Calculations on an O atom (in ClMoO2; bonded to Mo, and to Si of the surface; one of 2 alike) of reacted MoO2Cl2 (split into ClMoO2 (on Si) and Cl (on Si)) on bare Si(111), with adatoms and rest atoms (2×2) (coverage 0.65 per nm²) with HSE06 ΔSCF on r2SCAN+rVV10 geometries (remark: its lab check passed, but had no case like this; the real surface's full reconstruction is left out; other products may be lower; less sure, as electrons probably drifted into a level that the hole pulls down) yield a BE(O 1s) relative to E_vac of the surface prior to adsorption (single-line experimental calibration) of 535.28 eV.
Calculations on a surface O atom (bonded to Si, and to Hf of the adsorbate; 0.4 Å below the adsorbate-free surface's top heavy atom) beside the adsorbed product of the step O-Hf(C5H5)(NMe2)2* + N2H4 → O-Hf(C5H5)(NMe2)(NHNH2)* + HNMe2 (earlier: HfCp(NMe2)3 binds at O-H and loses NMe2 as HNMe2) on α-cristobalite SiO2(101) with 4.9 single silanols per nm² (coverage 0.61 per nm²) with PBEsol ΔSCF on r2SCAN+rVV10 geometries (remark: its lab check passed, but had no case like this; the product may have lower forms) yield a BE(O 1s) relative to E_vac of the surface prior to adsorption (single-line experimental calibration) of 536.53 eV and an O 1s chemical shift referenced to the substrate's own O 1s line of -1.41 eV.
Calculations on a surface O atom (bonded to 2 H and Al; donating an H bond to O; 0.3 Å below the adsorbate-free surface's top heavy atom) beside reacted SiMe3Cl (split into C3H9Si (on O) and Cl (on Al)) on (0001) face of alpha-phase Al2O3, hydroxylated to 5.1 terminally bound and 5.1 bridge-bonded OH per nm² (adsorbate coverage of 0.73 per nm²) with PBEsol ΔSCF on r2SCAN+rVV10 geometries (remark: its lab check passed, but had no case like this; other products may be lower) yield a BE(O 1s) relative to E_vac of the surface prior to adsorption (single-line experimental calibration) of 539.27 eV and an O 1s chemical shift referenced to the substrate's own O 1s line of 2.76 eV.
Calculations on a surface O atom (bonded to H and 2 Hf; 0.5 Å below the adsorbate-free surface's top heavy atom) beside reacted HCl (split into Cl (on Hf) and H (on O)) on pristine surface of amorphous HfO2 (adsorbate coverage of 0.84 per nm²) with r2SCAN ΔSCF on r2SCAN+rVV10 geometries (remark: its lab check passed, but had no case like this; one small patch, and a learned potential made the glass; other products may be lower) yield a BE(O 1s) relative to E_vac of the surface prior to adsorption (single-line experimental calibration) of 537.23 eV, an O 1s chemical shift referenced to the substrate's own O 1s line of 1.63 eV, an O 1s initial-state shift vs. the substrate line of 0.51 eV and a final-state contribution to the O 1s core-level shift relative to the substrate peak of 1.12 eV.
With HSE06 ΔSCF on r2SCAN+rVV10 geometries, we obtain for an O atom (bonded to C, and to Ga of the surface; one of 2 alike) of intact adsorbed CO2 on bare GaN(10-10) (coverage 1.01 per nm²) (remark: its lab check passed, but had no case like this) a BE(O 1s) relative to E_vac of the surface prior to adsorption (single-line experimental calibration) of 536.50 eV.
Calculations on a surface O atom (bonded to H and 2 Zr; 0.1 Å below the adsorbate-free surface's top heavy atom) beside reacted MeOH (split into CH3O (on Zr) and H (on O)) on bare monoclinic ZrO2(001) (coverage 0.93 per nm²) with HSE06 ΔSCF on r2SCAN+rVV10 geometries (remark: its lab check passed, but had no case like this; the surface is metastable, as it has a lower form; other products may be lower) yield a BE(O 1s) relative to E_vac of the surface prior to adsorption (single-line experimental calibration) of 537.01 eV and an O 1s chemical shift referenced to the substrate's own O 1s line of 1.33 eV.
With PBEsol ΔSCF on r2SCAN+rVV10 geometries, we obtain for an O atom (in C2H3O2; bonded to C, and to Zn of the surface) of reacted acetic acid (split into C2H3O2 (on Zn) and H (on O)) on hydroxylated wurtzite ZnO(10-10), with 3.0 terminal OH, 3.0 bridging OH and 3.0 H2O per nm² (coverage 0.75 per nm²) (remark: other products may be lower) a BE(O 1s) relative to E_vac of the surface prior to adsorption (single-line experimental calibration) of 536.32 eV and an O 1s chemical shift referenced to the substrate's own O 1s line of 1.27 eV.
With r2SCAN ΔSCF on r2SCAN+rVV10 geometries, we obtain for an O atom (bonded to C and Si; accepting an H bond from O) of intact adsorbed Si(nPr)(OMe)3 on hydroxylated anatase TiO2(001), with 4.7 terminal OH per nm² (coverage 0.78 per nm²) (remark: its lab check passed, but had no case like this; the real surface's full reconstruction is left out) a BE(O 1s) relative to E_vac of the surface prior to adsorption (single-line experimental calibration) of 537.64 eV, an O 1s chemical shift referenced to the substrate's own O 1s line of 1.98 eV, an O 1s initial-state shift vs. the substrate line of 0.13 eV and a final-state contribution to the O 1s core-level shift relative to the substrate peak of 1.85 eV.